Simulation summary

When triclinic KCoMnF₇ (P1̄, triclinic) is calculated with r²SCAN+U, the E_form is -2.63 eV/atom.
We ran r2SCAN meta-GGA on MnOsN2 (Pc) and found that its E_form is 0.02 eV/atom.
When tetragonal Mg₄PdPt (I4/mcm, tetragonal) is calculated with DFT (PBE), the E_form is -0.58 eV/atom.
When tetragonal NaNbO₃ (I4/mcm, tetragonal) is calculated with r2SCAN meta-GGA, the E_form is -2.73 eV/atom. Measurements on NaNbO3 (rhombic, Pbcm) find a formation enthalpy of -1325 kJ/mol (298 K).